Calculated properties

* CuSnBi (space group F-43m, cubic), under 1.5 GPa pressure: HSE12 theoretical energy band gap 0.00 eV
* Ga4B2As3Sb3 (space group P3m1, trigonal), (0001) biaxial strain, ε∥ = +1.5%, ε⊥ = 0: N12 ΔE vs. the undeformed cell 4.390 meV per atom, mean in-plane normal stress in the tension-positive convention 2.117 GPa
* LiGaS2 (space group I-42d): PET-OMat-S (machine-learned potential) B0 44 GPa
* Cu2CdSiSTe2Se (space group Cm), +3.6% shear strain between [100] and [010]: PET-OMAD-S (machine-learned potential) lowest optical phonon frequency at Γ (imaginary shown as negative) 40.48 1/cm
* PdNiGa2 (space group P4/mmm): DFT-PBEsol direction-averaged ρλ 7.837 10⁻¹⁶ Ω m², basal-plane ρλ 7.653 10⁻¹⁶ Ω m², (ρλ)_c 8.232 10⁻¹⁶ Ω m², Hill-averaged Poisson ratio 0.389, longitudinal sound speed in the polycrystalline material 4.752 km s⁻¹, polycrystalline transverse sound velocity 2.026 km s⁻¹
* Ga2AlBSb4 (space group R3m, rhombohedral): PET-MAD-S 1.6 (machine-learned potential) E_form 0.01 eV per atom
* TaTi2Mo5 (space group I4/mmm, tetragonal): DFT-PBEsol average DOS within approximately ±0.2 eV of the Fermi level 0.902 states/eV per atom, Voigt–Reuss–Hill shear modulus 71.63 GPa, isotropic Young's modulus in the Voigt–Reuss–Hill (VRH) scheme 193.9 GPa, elastic stiffness coefficient c11 324.9 GPa, elastic stiffness coefficient c12 192.1 GPa, elastic stiffness coefficient c13 154.5 GPa
* OsSi2 (osmium disilicide) (space group Fm-3m, cubic): MACE-MPA-0 (machine-learned potential) volume 15.2 Å³/atom